DFT results

MoO₂Cl₂(ads) → MoOCl₂(ads) + O(ads) on Mo(110) at an O precoverage of 10.7 nm⁻², periodic surface cell of 1.12 square nanometres by optB88-vdW//rev-vdW-DF2 (remark: the same calculation in rev-vdW-DF2 missed its lab check on clean surfaces' barriers; the layer rearranges into a higher form than its reference, and a lower one may exist; an adsorbed state may be short-lived; it may split as it lands; the layer has a lower arrangement that the search missed; the barrier may be far too high, as the path may not begin at the reactant's lowest pose) -> forward barrier Ea,fwd, referenced to the adsorbed reactant 0.56 eV
the reaction HCOOH* → HCOO* + H* on Ru(0001) precovered with 1.3 (EtCp) per nm², 1.59 nm² cell by RPBE//rev-vdW-DF2 -> forward barrier Ea,fwd, referenced to the adsorbed reactant 0.38 eV, reverse barrier referenced to the products adsorbed separately 1.10 eV
the reaction ring-C6* → chain-C6* on Al/Ni-terminated NiAl(110), chain-C6: a chain of bare carbon atoms, ring-C6: a ring of bare carbon atoms by r2SCAN+rVV10//rev-vdW-DF2 (remark: the same calculation in rev-vdW-DF2 missed its lab check) -> forward barrier Ea,fwd, referenced to the adsorbed reactant 0.60 eV
*CH₃CH₂CH₂C → *CH₃CH₂CHC + *H on t-WSi₂(112) (tetragonal phase, Si-terminated) by optB88-vdW//rev-vdW-DF2 (remark: the same calculation in rev-vdW-DF2 missed its lab check) -> forward barrier Ea,fwd, referenced to the adsorbed reactant 1.12 eV
elementary step Ni(CO)₂* + * → Ni(CO)* + CO* on Si-terminated NiSi₂(111) by optB88-vdW//rev-vdW-DF2 (remark: the same calculation in rev-vdW-DF2 missed its lab check) -> forward barrier Ea,fwd, referenced to the adsorbed reactant 0.79 eV
elementary step BHCl* + * → BH* + Cl* on Ir(111) by rev-vdW-DF2 (remark: this method missed its lab check) -> forward barrier Ea,fwd, referenced to the adsorbed reactant 0.10 eV
the reaction Ta(N(CH3)2)(NH)* → Ta(N(CH3)2)N* + H* on N-terminated ε-TaN(10-11) by RPBE//rev-vdW-DF2 -> forward barrier Ea,fwd, referenced to the adsorbed reactant 0.42 eV
*CH₃OH → *CH₃ + *OH on β-Mo₂N(001) (Mo/N-terminated) by r2SCAN+rVV10//rev-vdW-DF2 (remark: the same calculation in rev-vdW-DF2 missed its lab check; may include the slab's own magnetism) -> forward barrier Ea,fwd, referenced to the adsorbed reactant 1.20 eV, Ea,app (from the gas-phase reactant) 0.10 eV
the reaction POF3* → PF3* + O* on Rh(211) by rev-vdW-DF2 (remark: this method missed its lab check) -> forward barrier Ea,fwd, referenced to the adsorbed reactant 0.07 eV, Ea,app (from the gas-phase reactant) -0.79 eV
CH₃CH₂CH(ads) → CH₃CH₂C(ads) + H(ads) on Si-terminated Mo₃Si(110) by RPBE//rev-vdW-DF2 -> forward barrier Ea,fwd, referenced to the adsorbed reactant 0.48 eV
surface reaction cyclo[CH(SiCl)CHCHCHCH]* → cyclo[CH(Si)CHCHCHCH]* + Cl* on a CsCl-type RuSi(110) surface terminated by both Ru and Si by optB88-vdW//rev-vdW-DF2 (remark: the same calculation in rev-vdW-DF2 missed its lab check) -> forward barrier Ea,fwd, referenced to the adsorbed reactant 0.95 eV
the reaction CH3OH* → CH3O* + H* on Al-terminated Al3Ta(110) by r2SCAN+rVV10//rev-vdW-DF2 (remark: the same calculation in rev-vdW-DF2 missed its lab check) -> forward barrier Ea,fwd, referenced to the adsorbed reactant 0.55 eV, Ea,app (from the gas-phase reactant) -0.28 eV
scission of surface-bound Ti(NH₂)Br₃ into surface-bound TiBr₃ and NH₂ on the N/Ti termination of TiN(100) by rev-vdW-DF2 (remark: this method missed its lab check) -> forward barrier Ea,fwd, referenced to the adsorbed reactant 1.74 eV
the reaction cyclo[CCHCH(O)CHCHCH]* → cyclo[CCH(O)CHCCHCH]* + H* on W(110) by optB88-vdW//rev-vdW-DF2 (remark: the same calculation in rev-vdW-DF2 missed its lab check) -> forward barrier Ea,fwd, referenced to the adsorbed reactant 1.21 eV
the reaction Al(CH3CH(CH2)CH3)2F* → Al(CH3CH(CH2)CH3)F* + CH3CH(CH2)CH3* on Al-terminated γ-TiAl(110) by rev-vdW-DF2 (remark: this method missed its lab check) -> forward barrier Ea,fwd, referenced to the adsorbed reactant 0.12 eV, Ea,app (from the gas-phase reactant) -1.58 eV
scission of surface-bound CH₃C(C)CH into surface-bound CH₃CC and CH on the Al/Sc termination of Al₃Sc(111) by optB88-vdW//rev-vdW-DF2 (remark: the same calculation in rev-vdW-DF2 missed its lab check) -> forward barrier Ea,fwd, referenced to the adsorbed reactant 1.22 eV
reaction SiH₂CH₃* → CH₃* + SiH₂* on Ni-terminated δ-Ni₂Si(100) (axes b < a < c) by rev-vdW-DF2 (remark: this method missed its lab check) -> forward barrier Ea,fwd, referenced to the adsorbed reactant 1.04 eV
the reaction SiIN(C(CH3)(NCH3))(CH3)* → SiN(C(CH3)(NCH3))(CH3)* + I* on Sc/Si-terminated ScSi(010) (axes c < a < b) by r2SCAN+rVV10//rev-vdW-DF2 (remark: the same calculation in rev-vdW-DF2 missed its lab check; the program warned about an electronic state; the barrier may be far too high, as the path may not begin at the reactant's lowest pose) -> forward barrier Ea,fwd, referenced to the adsorbed reactant 1.43 eV
the reaction CH3NH2* → CH2NH2* + H* on Si/Ti-terminated C54-TiSi2(131) (axes a < b < c) by r2SCAN+rVV10//rev-vdW-DF2 (remark: the same calculation in rev-vdW-DF2 missed its lab check) -> forward barrier Ea,fwd, referenced to the adsorbed reactant 1.05 eV, Ea,app (from the gas-phase reactant) -0.69 eV
reaction AlH2(hfac)* → AlH(hfac)* + H* on Al-terminated θ-CuAl2(001), hfac: hexafluoroacetylacetonate by optB88-vdW//rev-vdW-DF2 (remark: the same calculation in rev-vdW-DF2 missed its lab check) -> forward barrier Ea,fwd, referenced to the adsorbed reactant 0.66 eV, Ea,app (from the gas-phase reactant) -2.30 eV
the reaction CoH(PF3)* → CoH* + PF3* on Si-terminated CoSi2(111) by optB88-vdW//rev-vdW-DF2 (remark: the same calculation in rev-vdW-DF2 missed its lab check; the barrier may be too low, as DFT didn't follow the whole path) -> forward barrier Ea,fwd, referenced to the adsorbed reactant 1.44 eV
elementary step CH₃CH₂I* + * → CH₂CH₂I* + H* on Ni(111) by r2SCAN+rVV10//rev-vdW-DF2 (remark: the same calculation in rev-vdW-DF2 missed its lab check; further bonds break past the saddle) -> forward barrier Ea,fwd, referenced to the adsorbed reactant 0.90 eV, Ea,app (from the gas-phase reactant) -0.28 eV
the reaction RuCp2* → Ru(cyclo[CCHCHCHCH])(Cp)* + H* on Al-terminated RuAl(100) precovered with 5.0 C2H5 per nm², 1.61 nm² cell by optB88-vdW//rev-vdW-DF2 (remark: the same calculation in rev-vdW-DF2 missed its lab check on clean surfaces' barriers) -> forward barrier Ea,fwd, referenced to the adsorbed reactant 2.11 eV, Ea,app (from the gas-phase reactant) 1.46 eV, change in transition-state energy from the clean surface, with both energies relative to the gas 1.12 eV
SiHBr(ads) → SiBr(ads) + H(ads) on Si-terminated NbSi₂(101̄2) by r2SCAN+rVV10//rev-vdW-DF2 (remark: the same calculation in rev-vdW-DF2 missed its lab check) -> forward barrier Ea,fwd, referenced to the adsorbed reactant 0.02 eV